Q: What does ωB97M-V/SMD//B3LYP-D4 give for the Si(GeH3)2F-GeH3 + HO2⁻ reaction in aqueous solution (Si–Ge bond oxidation, SiGe cluster model) (3 further explicit waters, etchant at 1 mol/L, multistep oxidation) (remark: this method missed its lab check; no saddle was found, so a constrained structure stands in for it)?
A: The free energy of the Si–O bond-forming transition state TS1 relative to the isolated reactants at 25 °C is 26.7 kJ mol⁻¹.